Simulation summary

Task: estimate the DFT-r2SCAN result for Zn-site-doped ZnO (P63mc, [As]/([As]+[Zn]) = 2.78%, N_As = 1.2×10²¹ cm⁻³) (periodic array of neutral dopants, at the undoped r2SCAN lattice, site symmetry m, no spin-orbit coupling) (remark: not checked against measurements; another form is close in energy, and other methods may prefer it).
Answer: Fermi level above the conduction band edge (undoped host with as many electrons in rigid bands) 1.216 eV and density of states at the Fermi level (undoped host with as many electrons in rigid bands) 2e+21 per eV per cm³

Q: What does HSE06-D3(BJ)//r2SCAN+rVV10 give for the reaction O-H* + O-In(acac)2* → (O)2In(acac)* + Hacac (later ligand exchange; following O-H* + In(acac)3 → O-In(acac)2* + Hacac; the grafted In is bonded to one O and one OH of the surface) on OH-covered bixbyite In2O3(111), bridging OH site density 3.4 per nm² (1.78 nm² cell) (remark: not checked against measurements; may be largely strain)?
A: The reaction energy (to the separated products) is 2.57 eV, the reaction energy (to the adsorbed products, before desorption) is 1.56 eV and the desorption energy of the gaseous product is 1.01 eV.

Q: What does LAK on r2SCAN geometries give for an O atom (bonded to 1 Ga and 2 Zn; 3.23 Å from the defect) at an O vacancy holding one H (charge -1; as H on metal; the missing O was bonded to 1 Ga and 2 Zn; nearest metals Zn at 1.6 Å, Ga at 1.7 Å, Zn at 2.1 Å, Zn at 3.2 Å and Ga at 3.3 Å) in amorphous In-Ga-Zn-O (In:Ga:Zn = 1:1:2) (remark: such values missed their lab check; a learned potential made the glass; it may ionize in a larger cell; metals trap two of the electrons, and in HSE06 such forms are almost never as stable as charge +1)?
A: The quadrupole coupling C_Q of ¹⁷O is 4.33 MHz.

Task: estimate the ωB97M-V//ωB97X-D3(BJ) result for the gas-phase protolysis RuF5 + HN(CH3)2 → Ru(N(CH3)2)F4 + HF (remark: this method missed its lab check on activation energies).
Answer: activation enthalpy at 298 K (from separated reactants, quartet path) -106.3 kJ/mol

Q: What does rev-vdW-DF2 give for an ordered monolayer of the sulfonic acid C6H6O3S (R-SO3H → RSO3* + ½ H2, R = phenyl) on bare NiAl(110) (4.33 molecules per nm², 2 per cell)?
A: The mean number of bonds to the surface is 2.5 per molecule, the mean bond length from the molecule's O to the surface's Al is 1.99 Å and the bond length from the molecule's O to the surface's Ni is 2.17 Å.

Q: What does DFT-r2SCAN give for an O atom (bonded to 4 Zn; 3.03 Å from the defect) at an O vacancy (charge 0; the missing O was bonded to 2 In and 2 Zn; nearest metals Zn at 1.4 Å, In at 1.8 Å, Zn at 1.9 Å, In at 2.5 Å and In at 3.5 Å) in amorphous In-Ga-Zn-O (In:Ga:Zn = 2:1:3) (remark: not checked against measurements; a learned potential made the glass; with the core hole its sign may differ)?
A: The initial-state O 1s binding-energy shift (relative to its element's mean in the defect-free film) is 0.10 eV and the initial-state O 1s binding-energy shift (relative to the same atom without the defect) is 0.06 eV.

Q: What does DFT-HSE06 give for N on Si's site with added H near the interface of nitrided SiO2 on Si(001) (7.6 Å into the Si from interface 1) (remark: one site in one model; shallow levels aren't counted; the passivant doesn't stay bonded at the defect)?
A: The stable charge across the gap of Si is 0.00 e.

Q: What does PW6B95-D3(BJ)//ωB97X-D3(BJ) give for the gas-phase protolysis WH2Cp2 + CH3C(O)OH → WH(CH3C(O)O)Cp2 + H2 (remark: the same calculation in ωB97M-V missed its lab check on activation energies)?
A: The activation enthalpy at 298 K (from separated reactants, singlet path) is 149.9 kJ/mol.

Task: estimate the B3LYP-D4/C-PCM result for the second intermediate in the aqueous cleavage of the Ta-N bond of TaO(OH)2-NHTaO(OH)2 (a cluster model of the oxidised surface of a nitride of Ta) by HF2⁻ (3 further explicit waters, etchant at 1 mol/L, a path on which the metal first binds the new group; at this point: with the bond whole and a new group other than water on the metal).
Answer: Ta-N distance (bond to the leaving group) 2.231 Å

Task: estimate the r2SCAN+rVV10 result for a Si-centred dangling bond with mixed Si₂Ge back-bonding near SiO2 on Si-strained Si0.5Ge0.5(001) (0.8 Å into the Si0.5Ge0.5 from interface 2, total charge 0, reaction: Si-H + NH3 → Si-NH2 + H2) (remark: one path at one site in one model; may include a change elsewhere in the stack; not checked against measurements).
Answer: forward barrier 1.03 eV, reverse barrier 1.07 eV and reaction energy (final less initial state) -0.05 eV

Q: What does r2SCAN+rVV10 give for the etch step (*O)Si(OH)3 + H2O(g) → *OH + Si(OH)4(g) (H2O breaking the last Si-O back bond, with a neighbouring group of the surface as the proton's relay; once the site has reacted with 2 H2O) on hydroxylated α-quartz SiO2(10-10) with 7.6 vicinal silanols nm⁻² (1.31 nm² cell)?
A: The length of the new O-H bond in the product (shorter of two) is 0.97 Å and the length of the new O-H bond in the product (longer of two) is 0.97 Å.

Task: estimate the HSE06-D3(BJ) on r2SCAN+rVV10 geometries result for a bilayer of GaSe-type GaInSe2 (Se-Ga-In-Se from the bottom) on SnSe2 sliding from AbC AccA to AbC BaaB stacking (sites lettered from the bottom, anions in capitals, strained to a common lattice) (remark: not checked against measurements).
Answer: change in the electrostatic potential step (vacuum above minus below) -57.3 mV and switchable 2D polarization (half the magnitude of the change in the vertical dipole per area) 0.254 pC/m

Task: estimate the r2SCAN molecular dynamics result for one impact of a neutral 25 eV Kr atom on pristine copper (111) surface (incident along the normal, aimed at a point 0.1 Å from the highest Cu atom, on a line that passes 0.10 Å from Cu at the top and 1.36 Å from Cu 2.1 Å below the top, slab at 0 K) (remark: one trajectory, not a mean).
Answer: greatest depth of the Kr (below the host's highest atom, negative above it) -1.14 Å, closest approach of the projectile to any Cu atom 1.56 Å and greatest recoil energy of any of the slab's Cu atoms 17.06 eV

Q: What does r2SCAN+rVV10 give for single Ti atom on freestanding monolayer 1H-WS2 with one W and its six coordinating S atoms removed (at its deepest site)?
A: The distance from the sheet's mid-plane is 0.00 Å, the Bader charge of Ti is 1.27 e, the Hirshfeld moment of Ti is 1.09 μB, the net spin moment is 2 μB and the shortest Ti-W distance is 2.90 Å.

Q: What does HSE06-D3(BJ)//r2SCAN+rVV10 give for the etch step (*Si)2(*SiI)SiI + F2(g) → (*Si)2SiIF + *SiIF (F2 breaking the Si-Si dimer bond) on I/Si(100)-(2×1) with I-Si-Si-I dimers (1.18 nm² cell) (remark: includes the strain of a crowded layer; its k-points omit Γ, so the gap may be too wide)?
A: The calculated gap of the thin slab with its surface states (before the step) is 1.85 eV, the highest occupied level of the slab (before the step, relative to vacuum) is -5.84 eV and the lowest unoccupied level of the slab (before the step, relative to vacuum) is -3.99 eV.

Q: What does DFT-PBEsol give for (0001) cleavage through a layer of substitutional La on Co sites in cobalt metal (Co) [#194] (4.78 La per nm² or 1 per 4 primitive cells of the plane, neutral cell, cut between atomic planes 1.98 Å apart)?
A: The traction (at a rigid opening of 2.2 Å) is 5.40 GPa.

Q: What does PBEsol on r2SCAN geometries give for vacancy-mediated migration of Os in metallic rhodium (Rh) [#225] (on Rh's site, paired with a vacancy of Rh) (remark: not checked against measurements)?
A: The migration barrier (in all three dimensions) is 2.78 eV, the top of the highest hop in which the guest moves (above the lowest guest-vacancy pair) is 2.78 eV and the solute-vacancy binding energy (positive if they attract) is 0.03 eV.

Task: estimate the r2SCAN molecular dynamics result for one impact of a neutral 25 eV Ar atom on β-Si3N4(0001) with 6.0 Si-H per nm² alongside 6.0 NH per nm² (incident along the normal, on a line that passes 0.10 Å from H 0.6 Å above the top and 0.53 Å from N 0.2 Å below the top, slab at 0 K, depths below the host's highest atom, negative above it) (remark: one trajectory, not a mean).
Answer: distance from the projectile to its nearest atom (at 1.2 fs) 2.94 Å, distance from the projectile to its nearest atom (at 7.1 fs) 2.30 Å, distance from the projectile to its nearest atom (at 13 fs) 1.70 Å, distance from the projectile to its nearest atom (at 19.8 fs) 1.48 Å, distance from the projectile to its nearest atom (at 26.2 fs) 1.82 Å and distance from the projectile to its nearest atom (at 28.6 fs) 1.81 Å

Task: estimate the TASK result for In on Hf's site near the interface of amorphous HfO2 on amorphous In3GaZn2O8 (0.0 Å into the amorphous In3GaZn2O8 from interface 1, at a site bonded to 6 O) (remark: one site in one model; the glass itself may hold the carrier; involves a charge at which the stack's own anions bond to each other; the same calculation in HSE06 missed its lab check).
Answer: transition level above valence band of amorphous In3GaZn2O8 (+1/-1) 0.11 eV

Task: estimate the G0W0@ωB97X-D3(BJ)//ωB97X-D3(BJ) result for gaseous Co(SiCl3)(CO)4 (name: tetracarbonyl(trichlorosilyl)cobalt) (remark: not checked against measurements).
Answer: binding energy of occupied level 7 (counted from the highest, with levels of like energy grouped) 13.3 eV, binding energy of occupied level 8 (counted from the highest, with levels of like energy grouped) 14.3 eV, binding energy of occupied level 9 (counted from the highest, with levels of like energy grouped) 15.6 eV, binding energy of occupied level 10 (counted from the highest, with levels of like energy grouped) 15.8 eV, binding energy of occupied level 11 (counted from the highest, with levels of like energy grouped) 16.3 eV and binding energy of occupied level 12 (counted from the highest, with levels of like energy grouped) 16.3 eV

Task: estimate the RPBE result for Cl solute atom at a CSL interface of Cu(111) and Mo(110) (one solute atom per 1.11 nm², matched at 10:8 surface cells, rotated by 5.3°, Mo strained by 0.3% and -1.7%) (remark: not checked against measurements; an idealized interface, with no sites tried inside the Mo).
Answer: segregation energy from a substitutional site in bulk Cu (negative if bound) (most stable site) -0.52 eV

Task: estimate the PW6B95-D3(BJ)//ωB97X-D3(BJ) result for the protolytic elimination of HF from W(NH2)2F4 + NH3 to form W(NH2)3F3 in the gas phase (remark: the same calculation in ωB97M-V missed its lab check on transition metals' reaction enthalpies).
Answer: reaction enthalpy at 298 K 44.0 kJ/mol

Q: What does DFT-HSE06 give for S on N's site with added H near the interface of Si3N4 on the polar faces of GaN (3.9 Å into the GaN from interface 1, the Ga face, (0001), of GaN against Si3N4) (remark: one site in one model)?
A: The net spin moment (charge state +2) is 0.00 μB.

Q: What does r2SCAN ΔSCF give for the nearest metal to an H on metal at interstitial H (charge -1) in amorphous In-Ga-Zn oxide (In:Ga:Zn = 2:3:1) (remark: not checked against measurements; a learned potential made the glass; most sites include a lasting rearrangement of the glass; most sites probably have a lower form)?
A: The scatter (1σ) of the core-level Ga 2p binding-energy shift (over 15 sites where that is Ga) is 0.26 eV.